r2SCAN with spin–orbit coupling run on Bi(SO3)F (space group P21/m), holes finished: maximum power factor divided by relaxation time at room temperature = 13 ×10¹⁰ W/(m K² s), maximum power factor divided by relaxation time at 600 K = 25 ×10¹⁰ W/(m K² s), maximum power factor divided by relaxation time at 900 K = 31 ×10¹⁰ W/(m K² s)
DFT (r2SCAN) run on rhombohedral perovskite lanthanum gallium oxide finished: maximum phonon frequency = 719 1/cm, arithmetic mean of the phonon frequencies = 313 1/cm, first-moment Debye temperature = 600 K, largest gap in the phonon spectrum = 31 1/cm, zero-point energy correction = 58.2 meV per atom, specific heat capacity at constant volume cV (T = 298 K) = 0.392 J g⁻¹ K⁻¹